First-principles data

- CaCoF5 (C2/c, no. 15), neutral interstitial Co (Co_i), 28-atom cell: HSE06 (remark: not the ground state) net spin moment of the cell 17 μB, largest spin moment on one atom 3.293 μB
- Ba2GeSe4 (P2_1/m, no. 11), Fe incorporated on the Ge sublattice (Fe_Ge), 1 in 4: LDA net spin moment of the cell 4 μB, largest spin moment on one atom 2.879 μB